Simulation summary

## otherwise H-saturated Ge(110), reaction SbH3(g) → SbH2* + H* (dissociative adsorption) at two bonded surface atoms (bare Ge and bare Ge), 1.36 nm² cell
transition-state theory on HSE06-D3(BJ)//r2SCAN+rVV10 with a ωB97M-V cluster correction results
remark: r2SCAN+rVV10 missed its lab check on barriers
decadic logarithm of the rate per available site in 1/s, from the gas phase over the barrier, at 1 Torr and 300 °C: 1.1
decadic logarithm of the rate per available site in 1/s, from the gas phase over the barrier, at 1 Torr and 400 °C: 1.3
decadic logarithm of the rate per available site in 1/s, from the gas phase over the barrier, at 1 Torr and 500 °C: 1.4
log10[k(300 °C)/s⁻¹], starting from the adsorbed state: 5.3
log10[k(400 °C)/s⁻¹], starting from the adsorbed state: 6.4
log10[k(500 °C)/s⁻¹], starting from the adsorbed state: 7.2

## Pca2₁ ZrO2 with 6.25% Er on cation sites, compensated by vacancies on 1.56% of O sites, stress-free, one quasi-random Zr30Er2O63 cell, lowest unconstrained path found for polarization reversal in 32 formula units
r²SCAN results
remark: not checked against measurements
transition-state energy for polarization switching, relative to the initial polar state: 27.5 meV per formula unit

## reduced-density amorphous InGaZnO4 (ρ = 5.53 g cm⁻³), O vacancy (charge +1; the missing O was bonded to 2 In and 1 Ga; nearest metals Ga at 1.9 Å, In at 1.9 Å, In at 2.5 Å, Zn at 3.2 Å and In at 3.5 Å)
LAK on r2SCAN geometries results
remark: not checked against measurements; a learned potential made the glass; this form is never the stable one in HSE06
root-mean-square width of the entire electron spin resonance spectrum arising from indium, gallium and hydrogen hyperfine interactions: 96.7 mT
second-moment width √M2 of the full In, Ga and H ESR hyperfine envelope omitting the nucleus with the largest share of M2: 42.1 mT
spin-density participation ratio normalised to a cell of about 170 atoms: 0.055

## gas-phase ion-pair formation e⁻ + MoCpCl2 → MoCl2⁻ + Cp⁺ + e⁻
r2SCAN-D4//ωB97X-D3(BJ) results
remark: not checked against measurements
thermodynamic threshold energy at 0 K: 9.52 eV